## surface reaction BH$_{3}$* + I* ⟶ BH$_{2}$* + HI* on the Mo(111) slab
RPBE//rev-vdW-DF2 results
remark: not checked against measurements
ΔE of reaction with adsorbates at infinite separation: 2.18 eV